Calculated properties

With B3LYP-D4/C-PCM with no outer waters, we obtain for [Sn(C2H8N2)(OH)]⁺ in aqueous solution (distorted trigonal pyramidal, singlet, ligand bound by 2 amine N; ligand, in any protonation state: ethylenediamine) a length of the bond between Sn and the amine N of the ligand of 2.347 angstrom and a Sn–OH bond length of 2.080 angstrom.